Computed values

Ba₄B₂ON₄ in Cmce, Co_Ba, site 8f at 0 0.19 0.31, in the growth that favours it most / r²SCAN with HSE06 band edges / formation energy with Fermi level at valence band top (charge +2): 1.43 eV / formation energy with Fermi level at valence band top (charge +1): 1.83 eV
BaNbSbO6 in P-31c, W on Sb's site, in the growth that favours it most / r²SCAN with HSE06 band edges (remark: further charges may be stable) / formation energy with Fermi level at valence band top (charge +1): -2.88 eV / formation energy with Fermi level at valence band top (charge 0): 0.60 eV / formation energy with Fermi level at valence band top (charge -1): 5.44 eV